First-principles data

LaCoBN in P4/nmm, (100) surface, 12.9 Å film | TASK | work function Φ 2.38 eV
orthorhombic NiCuAl(001) surface in Cmcm, 9.5 Å thick film | WC | work function Φ 4.79 eV
ScPd2Pb in Fm-3m, (110) surface, 7.0 Å film | DFT (r2SCAN) | work function Φ 4.10 eV
tetragonal Co₂Cu₅(110) surface in I4/mmm, 8.8 Å thick film | DFT (r2SCAN) | work function Φ 4.47 eV
monoclinic Sr₃Cu₂Ga₇(100) surface in C2/m, 13.7 Å thick film | BEEF-vdW | work function Φ 3.32 eV
orthorhombic Au₃AgSn₂(010) surface in Cmcm, 7.6 Å thick film | DFT (PBEsol) | work function Φ 4.11 eV
hexagonal Ba₃Sr₃Ca(0001) surface in P6₃/m, 6.9 Å thick film | DFT (r2SCAN) | work function Φ 2.42 eV
hexagonal barium iridate(101̄0) surface in P6₃mc, 9.9 Å thick film | DFT (PBEsol) | work function Φ 2.85 eV
monoclinic W₆Mo(100) surface in C2/m, 9.0 Å thick film | DFT-LDA | work function Φ 4.50 eV
cubic Pd₂ZnIn(110) surface in Fm3̄m, 6.7 Å thick film | hybrid DFT (HSE06) (remark: doubtful) | work function Φ 4.52 eV
monoclinic Co₂Pt₂NiAl(010) surface in C2/m, 3.7 Å thick film | r²SCAN+rVV10 | work function Φ 4.88 eV
monoclinic YNiZn₃(100) surface in P2₁/m, 12.1 Å thick film | hybrid DFT (HSE06) | work function Φ 3.35 eV
monoclinic Ni₂GaS₃(010) surface in Cc, 16.2 Å thick film | HISS | work function Φ 5.81 eV
Ta2Se3 in P21/m, (110) surface, 11.9 Å film | GAM | work function Φ 3.41 eV
tetragonal VMo(110) surface in P4/nmm, 10.8 Å thick film | r²SCAN+D3(BJ)+SOC | work function Φ 4.68 eV
CoTeI in Pmmn, sheet, 2 layers | r²SCAN+rVV10 | work function Φ 5.27 eV
monoclinic Hf₂Ta₃(001) surface in C2/m, 11.6 Å thick film | DFT (r2SCAN) | work function Φ 3.36 eV
monoclinic Sc₈PdCu₂(110) surface in C2/m, 13.4 Å thick film | DFT (r2SCAN) | work function Φ 3.09 eV
tetragonal Y₃CuZn₂(101) surface in P4/mmm, 13.2 Å thick film | DFT (PBEsol) | work function Φ 3.40 eV
tetragonal YCu₄P₂(001) surface in P4₂/mnm, 7.5 Å thick film | r²SCAN+SOC | work function Φ 3.83 eV
Pt5NiGe4 in Amm2, (010) surface, 6.9 Å film | DFT (PBEsol) | work function Φ 4.89 eV
BaPtGa in P4/nmm, (100) surface, 11.6 Å film | TM | work function Φ 2.77 eV
ScHfAg, (001) thin film, ~12 Å thick ({001} of the parent tetragonal lattice), outermost Sc replaced by Y | optB86b-vdW | work function Φ 3.77 eV
tetragonal Ta₈Pt(100) surface in I4/mmm, 19.2 Å thick film | HSE12s | work function Φ 3.90 eV
hexagonal Mg₃Ga(112̄0) surface in P6̄m2, 6.4 Å thick film | DFT (r2SCAN) | work function Φ 3.55 eV
trigonal Ba₂PdSn₆(101̄0) surface in P3̄m1, 5.9 Å thick film | r²SCAN+SOC | work function Φ 3.18 eV
tetragonal Zr₈Bi(001) surface in I4/mmm, 4.2 Å thick film | DFT (r2SCAN) | work function Φ 3.53 eV
orthorhombic Au₃Cu₂In(010) surface in Cmmm, 6.5 Å thick film | DFT (PBEsol) (remark: doubtful) | work function Φ 4.57 eV
orthorhombic CoIn₂(100) surface in Fddd, 6.4 Å thick film | HISS | work function Φ 4.12 eV
orthorhombic FeCo₅Ga₆(001) surface in Immm, 18.1 Å thick film | HISS | work function Φ 4.68 eV
WSTe in F-43m, (001) surface, 15.2 Å film | DFT (PBEsol) | work function Φ 4.80 eV
hexagonal YScPt(101̄0) surface in P6̄2m, 18.3 Å thick film | rev-vdW-DF2 | work function Φ 3.01 eV